[PBEsol] diffusion of P along the Rh(111)–β-Si3N4(0001) coincidence boundary, surface cell ratio 25:3, misorientation 30°, ε1 = 2% and ε2 = 2% in Si3N4 (remark: the same calculation in r2SCAN missed its lab check; an idealized interface): energy barrier for migration along [-101] of the pair formed by P on a Rh site and a Rh vacancy = 2.15 eV, energy barrier for migration along [1-21] of the pair formed by P on a Rh site and a Rh vacancy = 2.15 eV, barrier to phosphorus migration by an interstitial or interstitialcy mechanism along [-101] = 1.01 eV, barrier to phosphorus migration by an interstitial or interstitialcy mechanism along [1-21] = 1.01 eV